Simulation summary

Br4Fr2Pd (#136); r2SCAN+rVV10; net magnetic moment 0.00 μB per atom
OsTa2W (#131); PBE; net magnetic moment 0.00 μB per atom